HSE06 + SOC gives p-type carriers in AgZnInTe3 (space group Cm) a (PF/τ)_max (300 K) of 6.0 ×10¹⁰ W/(m K² s), a (PF/τ)_max (600 K) of 18 ×10¹⁰ W/(m K² s) and a (PF/τ)_max (900 K) of 30 ×10¹⁰ W/(m K² s).
r²SCAN + SOC gives p-type carriers in trilithium heptaphosphide (Li3P7) (space group P212121) a (PF/τ)_max (300 K) of 6.2 ×10¹⁰ W/(m K² s), a (PF/τ)_max (600 K) of 13 ×10¹⁰ W/(m K² s) and a (PF/τ)_max (900 K) of 17 ×10¹⁰ W/(m K² s).